DFT results

formula, symmetry, theory, bulk elastic modulus [GPa]
AlNaSTe, "I212121, orthorhombic", DFT-PBEsol, 26